First-principles data

bare W(110), reaction Hf(NMe2)4 → C8H23HfN4* + H* (by C-H scission; Hf(NMe2)4 = tetrakis(dimethylamido)hafnium) at a full inhibitor layer of 1-octanethiol (bound by OctSH → C8H17S* + ½ H2; 6.1 per nm²), less one molecule per cell,, 1.48 nm² cell by optB88-vdW//r2SCAN+rVV10 (remark: not checked against measurements; from a constrained structure, not a true saddle; the inhibitors move aside, over an unknown barrier) => transition-state energy relative to the separated reactants 4.61 eV, activation energy from the adsorbed state 5.41 eV, increase in TS energy caused by the inhibitor, relative to the uninhibited surface, each at its best site 7.54 eV
model SiOCH: methylated a-SiO2, 2.8 Si-CH3 nm⁻², 1.4 OH nm⁻², reaction O-[C3H9Si]* + Co(iPr-amd)2 → O-Co(iPr-amd)* + [C3H9Si]iPr-amd (Co(iPr-amd)2 = bis(N,N'-diisopropylacetamidinato)cobalt) at a full inhibitor layer of (dimethylamino)trimethylsilane (bound by SiMe3(NMe2) + H* → SiC3H9* + C2H7N; 0.7 per nm²), 1.45 nm² cell by r2SCAN+rVV10 (remark: not checked against measurements; one patch of a glass that a learned potential made; the slab may have a lower form) => transition-state energy relative to the separated reactants 1.43 eV, activation energy from the adsorbed state 2.26 eV, energy change of reaction from isolated reactants to adsorbed products 0.46 eV, E(separated products) − E(separated reactants) 1.27 eV
bare ruthenium(10-10), reaction RuO4 → RuO3* + O*, 0.92 nm² cell by RPBE//r2SCAN+rVV10 (remark: r2SCAN+rVV10 missed its lab check on barriers; a higher saddle may lie on the way; its electronic state is in doubt; other bonds change too; r2SCAN+rVV10's magnetism here may be an artefact) => transition-state energy relative to the separated reactants -4.69 eV
amorphous HfO2 with 6.7 OH per nm², reaction [C4H9S]* + ZnEt2 → Et* + [C4H9S]ZnEt (ZnEt2 = diethylzinc) at a full inhibitor layer of butanethiol (bound by BuSH + OH* → C4H9S* + H2O; 3.3 per nm²), 1.19 nm² cell by HSE06-D3(BJ)//r2SCAN+rVV10 (remark: not checked against measurements; from a constrained structure, not a true saddle; one patch of a glass that a learned potential made; the constraint may raise the top) => transition-state energy relative to the separated reactants -0.04 eV, activation energy from the adsorbed state 0.64 eV
clean (100) surface of TiN, reaction [C5H7O2]* + Ru(EtCp)(NC4H4) → EtCp* + [C5H7O2]Ru(NC4H4)* (Ru(EtCp)(NC4H4) = (ethylcyclopentadienyl)(pyrrolyl)ruthenium) at a full inhibitor layer of acetylacetone (enol) (bound by Hacac → C5H7O2* + ½ H2; 3.4 per nm²), 1.78 nm² cell by rev-vdW-DF2//r2SCAN+rVV10 (remark: not checked against measurements; from a constrained structure, not a true saddle; its electronic state is in doubt) => transition-state energy relative to the separated reactants 6.57 eV, activation energy from the adsorbed state 7.07 eV
bare copper(111), reaction HfCl4 → HfCl3* + Cl* at a full inhibitor layer of CF3C2H4SH (bound by CF3C2H4SH → C3H4SF3* + ½ H2; 6.1 per nm²), less one molecule per cell,, 1.48 nm² cell by rev-vdW-DF2//r2SCAN+rVV10 (remark: not checked against measurements; the inhibitors move aside, over an unknown barrier; the reference layer relaxed to a lower form; the top may be a constrained point on the way into the layer) => transition-state energy relative to the separated reactants 1.42 eV, activation energy from the adsorbed state 1.77 eV, increase in TS energy caused by the inhibitor, relative to the uninhibited surface, each at its best site 2.06 eV